DFT results

Formula, Symmetry, Case, Theory, Remark, Result
"isolated Cu atom on free-standing monolayer 1H-MoS₂ stretched biaxially by 2%, with two closest-spaced S vacancies on opposite faces", -, -, HSE06+rVV10 on r²SCAN+rVV10 geometries, the same calculation in r2SCAN+rVV10 missed its lab check, "E_bind at the most favourable binding site, free-atom reference, positive when bound 3.20 eV; transition-state energy relative to the isolated atom, for passage through the sheet -1.12 eV; lowest-energy-site energy with respect to an adatom on the pristine monolayer -1.57 eV; relative energy of the pass-through transition state (zero: adatom on pristine sheet) 0.51 eV"
indium gallium zinc oxide, R3m, "germanium replacing indium, orientationally averaged, ordered configuration, 1×10²⁰ cm⁻³ defects in the +1 charge state, without scattering by free carriers", r²SCAN + T-matrix and Boltzmann transport, "this method missed its lab check on dopants that give free carriers; the defect's scattering is probably a little low; the real, disordered material conducts heat much less well; probably a little high, from the phonon mesh", phonon thermal conductivity degradation (T = 300 K) 7.6 %; added lattice thermal resistivity Δ(1/κ_L) at 300 K 3.3 m K/kW